Within r2SCAN, tetragonal Sn2Ti5W (space group I4/mmm, no. 139) is found to have an interband ε2 (3 eV) of 18 and an interband ε2 (5 eV) of 11.